Simulation summary

Formula	Symmetry	Method	Bulk modulus [GPa]
TiNbN2	P4/mmm	r²SCAN+rVV10	317
monoclinic Mn₂Lu₂Si₂C	C2/m	r2SCAN	107
monoclinic AuGeAs	C2	r²SCAN+rVV10	80
GdHBrF	R-3m	r²SCAN+rVV10	40
trigonal Fe₄NbTi	P3̄m1	PBEsol	225
tetragonal ZrCu₂Rb₂S₄	P4₂/mcm	r²SCAN+rVV10	37
rhombohedral AlZn₃Zr₂	R3̄m	r²SCAN+rVV10	119
TiRh4CdIn2	I4/mmm	r2SCAN	181